Crystal & Symmetry & Case & Functional & Remark & Result \\
\hline
NbOS & Cmmm & - & DFT-PBE & - & longest distance from O to its first shell of neighbours 2.112 Å \\
MgHf2O5 & Cmcm & under 5 GPa pressure & DFT-PBEsol & - & longest distance from O to its first shell of neighbours 2.224 Å; change in volume -2.913 % \\
BiAlO3 & Pmm2 & - & DFT-PBE & - & longest distance from O to its first shell of neighbours 2.215 Å \\
Cu2InAlO4 & C2/m & ε_biax = -1% in the (010) plane & DFT-PBEsol & - & longest distance from O to its first shell of neighbours 2.165 Å; strain normal to the (010) plane 0.912 % \\
Zr3N2O3 & Cmc21 & - & DFT-PBEsol & - & longest distance from O to its first shell of neighbours 2.340 Å \\
WMoO6 & Cmm2 & -1% uniaxial strain along [100] & DFT-PBE & - & longest distance from O to its first shell of neighbours 1.815 Å; mean transverse strain 0.365 % \\
Hf3N2O3 & Cmcm & -2.25% uniaxial strain along [100] & DFT-PBEsol & - & longest distance from O to its first shell of neighbours 2.318 Å; mean transverse strain 0.800 % \\
Sr2ZrRuO6 & C2/m & +1% uniaxial strain along [100] & DFT-PBE & - & longest distance from O to its first shell of neighbours 2.096 Å; mean transverse strain -0.298 % \\
TiRuV4W2O20 & Pm & +1.2% [001] uniaxial strain & DFT-PBE & - & longest distance from O to its first shell of neighbours 2.022 Å; mean transverse strain -0.291 % \\
HfVO4 & P2_1/c & +1.6% [010] uniaxial strain & DFT-PBEsol & - & longest distance from O to its first shell of neighbours 2.096 Å; mean transverse strain -0.644 % \\
SnGe2SiO8 & P-1 & -1% biaxial strain in the (001) plane & DFT-PBEsol & - & longest distance from O to its first shell of neighbours 2.038 Å; strain normal to the (001) plane 0.714 % \\
NbVO5 & Cm & -2.4% biaxial strain in the (001) plane & DFT-r2SCAN & - & longest distance from O to its first shell of neighbours 2.163 Å; strain normal to the (001) plane 3.380 % \\
Ta2O5 (tantalum(V) oxide) & Pmm2 & ε_biax = +3% in the (100) plane & DFT-PBE & - & longest distance from O to its first shell of neighbours 2.467 Å; strain normal to the (100) plane -0.539 % \\
P2TeO8 & Pnnm & ε_biax = +1.5% in the (001) plane & DFT-PBE & - & longest distance from O to its first shell of neighbours 1.614 Å; strain normal to the (001) plane -0.584 % \\
orthorhombic barium plumbate & - & ε_biax = +0.8% in the (001) plane & DFT-PBE & - & longest distance from O to its first shell of neighbours 2.229 Å; strain normal to the (001) plane -0.561 % \\
orthorhombic perovskite strontium hafnium oxide & Pnma & ε_biax = +2.4% in the (001) plane & DFT-PBEsol & - & longest distance from O to its first shell of neighbours 2.115 Å; strain normal to the (001) plane -1.889 % \\
ordered Mg0.75Hg0.25O & Cmmm & ε_biax = -2.25% in the (100) plane & DFT-PBE & - & longest distance from O to its first shell of neighbours 2.406 Å; strain normal to the (100) plane 1.956 % \\
monoclinic InGaO3 & C2/m & ε_biax = +1.5% in the (001) plane & DFT-PBEsol & - & longest distance from O to its first shell of neighbours 1.887 Å; strain normal to the (001) plane -1.001 % \\
Li2Mn2CoO8 & C2/m & ε_biax = -2% in the (001) plane & DFT-PBEsol & doubtful & longest distance from O to its first shell of neighbours 1.966 Å; strain normal to the (001) plane 2.036 % \\
CdSnO3 (cadmium metastannate) & C2/m & ε_biax = -2% in the (001) plane & DFT (LDA) & - & longest distance from O to its first shell of neighbours 2.184 Å; strain normal to the (001) plane 3.308 % \\
KRb3Ni2O4 & Amm2 & ε_biax = +1.2% in the (001) plane & DFT-PBE & - & longest distance from O to its first shell of neighbours 1.702 Å; strain normal to the (001) plane -0.516 % \\
orthorhombic LaBCO & - & - & DFT-PBEsol & - & longest distance from O to its first shell of neighbours 1.973 Å \\
Rb6GaAlO6 & Cm & ε_biax = -1.2% in the (001) plane & DFT-PBE & - & longest distance from O to its first shell of neighbours 1.969 Å; strain normal to the (001) plane 1.409 % \\
Zr2TiGeO8 & Cm & under 5 GPa pressure & DFT-r2SCAN & - & longest distance from O to its first shell of neighbours 2.172 Å; change in volume -2.966 % \\